{"compound": "BaMnFeP2", "space_group": "I-4m2", "system": "(100) surface, 5.7 Å film", "method": "PBEsol+DMFT", "long-time d-shell moment in the paramagnet (maximum over sites) [μB]": 3.321, "max. d-shell μ_inst [μB]": 3.505}
{"compound": "Ca2YAu3", "space_group": "Cmmm", "system": "neutral Ca vacancy, 24-atom cell, from the pure elements", "method": "HSE06", "remark": "doubtful: it includes the strain energy of another functional's geometry", "E_form [eV]": 1.47}
{"compound": "monoclinic Al₃In₃P₅Sb", "space_group": "Cm", "system": "neutral P vacancy (site 1 of 5), supercell size: 36 atoms", "method": "HISS", "largest local spin magnetic moment μ_spin [μB]": 0.206}
{"compound": "rhombohedral Zn₂GeO₄", "system": "Al at the Zn position (site 1 of 2), site fraction 1/12", "method": "HSE06", "remark": "doubtful: it includes the strain energy of another functional's geometry", "substitutional energy [eV]": -1.89}
{"compound": "trigonal In₄AuCu₃AgPd₃", "space_group": "P3m1", "method": "PBEsol", "V/N [Å3/atom]": 16.2}
{"compound": "Y2MnPt3Al4", "space_group": "C222", "system": "Cd substituting for Al (site 2 of 3), 1 in 12", "method": "r2SCAN+rVV10", "electronic density of states near the Fermi level (within about 0.4 eV) [states/eV per atom]": 0.578, "spin polarization ratio near the Fermi energy [%]": -3.46, "total magnetization of the cell [μB]": 9.934, "largest local spin magnetic moment μ_spin [μB]": 3.739}
{"compound": "Ta3WMo2", "space_group": "P4/mmm", "system": "(110) surface, 9.0 Å film", "method": "r2SCAN+rVV10", "surface energy [J/m²]": 3.27}
{"compound": "Cs2WBr6", "space_group": "Fm-3m", "method": "BEEF-vdW", "electronic density of states near the Fermi level (within about 0.2 eV) [states/eV per atom]": 1.413}
{"compound": "AlB2-type NbB₂", "space_group": "P6/mmm", "system": "Ru at the Nb position, 25% Ru substitution", "method": "PBEsol", "electronic density of states near the Fermi level (within about 0.4 eV) [states/eV per atom]": 0.330}
{"compound": "stishovite (SiO₂)", "space_group": "P4₂/mnm", "system": "(1 0 0) facet, 10.5 Å thick film", "method": "MACE-MPA-0 (machine-learned potential)", "surface energy [J/m²]": 0.96, "observed": "SiO2 (amorphous): mean surface energy = 0.259 J/m² (296 K, heat of solution)"}
{"compound": "tetragonal SnMg₇(1 0 0) surface", "space_group": "I4/mmm", "system": "11.2 Å thick film", "method": "MACE-MPA-0 (machine-learned potential)", "surface energy [J/m²]": 0.63}
{"compound": "δ-Al₃Pd₂", "system": "In at the Pd position, site fraction 1/18", "method": "rev-vdW-DF2", "electronic density of states near the Fermi level (within about 0.4 eV) [states/eV per atom]": 0.222}
{"compound": "NaBaHgBi", "space_group": "F-43m", "method": "r2SCAN+SOC", "remark": "doubtful", "directional harmonic mean hole mass ⟨1/m_h*⟩⁻¹ [m₀]": 0.173}
{"compound": "Rb2CaZn2Se4", "space_group": "C2/m", "system": "(010) surface, 8.2 Å film", "method": "r2SCAN+rVV10", "surface energy [J/m²]": 0.65}
{"compound": "Mg8Ag2In", "space_group": "Imm2", "system": "Cd substituting for In, 1 in 4", "method": "HSE06", "substitutional energy [eV]": 0.06}
{"compound": "monoclinic Ga₄InNAs₄(0 1 0) surface", "space_group": "Cm", "system": "3.9 Å thick film", "method": "PBEsol", "ionization potential (IP) [eV]": 5.39}
{"compound": "cubic AlCo₂Mo(1 1 0) surface", "space_group": "Fm3̄m", "system": "6.2 Å thick film", "method": "EAM (force field)", "surface energy [J/m²]": 1.62}
{"compound": "Y5PdTe4", "space_group": "I4/m", "method": "PBEsol", "elastic stiffness c33 [GPa]": 156.7, "elastic stiffness c44 [GPa]": 18.26, "VRH Poisson's ratio": 0.295, "v_L (polycrystal) [km/s]": 4.077, "speed of sound (shear waves, polycrystal) [km/s]": 2.197, "Debye characteristic temperature from elastic data [K]": 242.3}
{"compound": "Mg2CdHgTe4", "space_group": "I-4", "system": "Sb substituting for Te, 1 in 16", "method": "HSE06", "remark": "doubtful", "total magnetization of the cell [μB]": 1, "largest local spin magnetic moment μ_spin [μB]": 0.289}
{"compound": "monoclinic ReHf₂S₃Se₂Te", "space_group": "Cm", "method": "r2SCAN+rVV10", "D_calc [g/cc]": 7.486, "avg. NN distance r_NN [Å]": 2.527, "unit-cell edge length a [Å]": 18.18, "b [Å]": 3.387, "lattice parameter c [Å]": 6.957, "angle β between the conventional lattice vectors a and c [degrees]": 106.7}
{"compound": "hexagonal SnAl₅Sr₂Ba₃", "space_group": "P6̄m2", "system": "Hg at the Al position (4-fold site), site fraction 1/20", "method": "r2SCAN", "electronic density of states near the Fermi level (within about 0.4 eV) [states/eV per atom]": 0.400}
{"compound": "triclinic CaSb₂F₁₂", "space_group": "P1̄", "system": "freestanding sheet, 1L", "method": "r2SCAN+D3(BJ)", "cleaving energy [J/m²]": 0.23}
{"compound": "monoclinic Zn₆Ir₃Mg₂", "space_group": "C2/m", "method": "PBEsol", "formation enthalpy [eV atom⁻¹]": -0.22}
{"compound": "epsilon-GaSe", "system": "Pb at the Se position (site 2 of 2), site fraction 1/16", "method": "PET-OMat-S (machine-learned potential)", "remark": "doubtful: it includes the strain energy of another functional's geometry", "substitutional energy [eV]": 2.63}
{"compound": "tetragonal CoCr₄InSe₈", "space_group": "I4̄m2", "system": "P at the Se position (next to 3 Cr and 1 In), site fraction 1/16", "method": "HSE06", "electronic density of states near the Fermi level (within about 0.4 eV) [states/eV per atom]": 0.194, "spin polarization ratio near the Fermi energy [%]": 87.55, "total magnetization of the cell [μB]": 18.84, "largest local spin magnetic moment μ_spin [μB]": 3.220}
{"compound": "tetragonal Mn₄UP₂(0 0 1) surface", "space_group": "P4₂/mnm", "system": "5.4 Å thick film", "method": "LDA", "remark": "doubtful", "net spin moment [μ_B/atom]": 0.76}
{"compound": "orthorhombic Bi₂Sr₄Rb₂O₉F", "space_group": "Pmmm", "system": "middle one of the dopant pairs", "method": "TPSSh", "calculated widest gap in the density of states around E_F [eV]": 1.281}
{"compound": "monoclinic MgLiCl₂Br(0 0 1) surface", "space_group": "P2₁/m", "system": "9.0 Å thick film", "method": "r2SCAN", "ionization potential (IP) [eV]": 8.12}
{"compound": "monoclinic Ge₇Si₉", "space_group": "Cm", "system": "neutral Si vacancy (site 3 of 9), in the silicon-rich limit, using a cell of 48 atoms", "method": "r2SCAN", "remark": "doubtful", "E_form [eV]": 3.46}
{"compound": "trigonal Pd₂TeSe₆", "space_group": "P3̄1m", "method": "HSE06", "electronic density of states near the Fermi level (within about 0.4 eV) [states/eV per atom]": 0.365}
{"compound": "Mg2ZrO4", "space_group": "C2/m", "method": "PBEsol", "directional harmonic mean hole mass ⟨1/m_h*⟩⁻¹ [m₀]": 0.923, "VRH shear modulus G [GPa]": 59.10, "VRH-averaged elastic modulus E [GPa]": 154.8, "VRH Poisson's ratio": 0.309, "v_L (polycrystal) [km/s]": 7.548}
{"compound": "rhombohedral CuAg₃O₂", "space_group": "R3̄m", "system": "F at the O position, site fraction 1/8", "method": "HSE06", "calculated widest gap in the density of states around E_F [eV]": 0.987, "calculated energy of the lowest unoccupied state relative to the highest occupied state [eV]": 0.000}